According to LDA, hexagonal CoNiP (remark: doubtful: it includes the strain energy of another functional's geometry) has an energy relative to the composition-weighted average of Ni2P and Co2P in their P-62m forms of -14.22 meV/atom.